DFT results

compound	case	functional	remark	Si 2p binding energy shift with respect to the average in the interior of defect-free silicon [eV]
nitrided Si(001)/SiO2 stack	Si atom (bonded to 1 O at 1.64 Å and 3 Si at 2.35 to 2.41 Å; bonded to the added O; 1.3 Å into the Si from the interface) at a Si dangling bond (backed by three Si) with added OH (charge 0; 0.1 Å into the Si from the interface) in a stack	HSE06 ΔSCF	atoms' shifts narrowly missed their lab check; one small model of the interface; the frozen core made Si's shifts 12% too large in test molecules	0.77